Calculated properties

## InGaSb2 (P3m1, no. 156)
PBEsol results
formation energy from the elements: -0.1 eV per atom

## SnGeSi2O8 (Pmmm, no. 47)
SCAN results
remark: doubtful: it includes the strain energy of another functional's geometry
formation energy from the elements: -2.3 eV per atom

## Hf5Zr5Pt6 (Amm2, no. 38)
PET-MAD-S 1.6 (machine-learned potential) results
formation energy from the elements: -0.9 eV per atom

## CsRbTiF6 (P3m1)
optB88-vdW results
remark: doubtful: it includes the strain energy of another functional's geometry
formation energy from the elements: -3.5 eV per atom

## CSi7 (Pm, no. 6)
MACE-MPA-0 (machine-learned potential) results
formation energy from the elements: 0.2 eV per atom

## AlBNP (P-6m2, no. 187)
PBE+D3 results
formation energy from the elements: -0.5 eV per atom

## K2TaF4Cl2 (P4/mmm, no. 123)
LDA results
remark: doubtful: it includes the strain energy of another functional's geometry
formation energy from the elements: -2.3 eV per atom

## SnCN2H5Cl3 (Amm2, no. 38)
PET-OMat-S (machine-learned potential) results
formation energy from the elements: -0.6 eV per atom

## BaCdBiF (P4/nmm)
r²SCAN results
remark: doubtful: it includes the strain energy of another functional's geometry
formation energy from the elements: -1.9 eV per atom

## CdSrCuO3 (Imm2, no. 44)
PBE+rVV10L results
remark: doubtful: it includes the strain energy of another functional's geometry
formation energy from the elements: -1.5 eV per atom

## TaNbO4 (Cmmm, no. 65)
MACE-MPA-0 (machine-learned potential) results
formation energy from the elements: -2.7 eV per atom

## VCr2Sn (Fm-3m, no. 225)
LDA results
remark: doubtful
formation energy from the elements: 0.2 eV per atom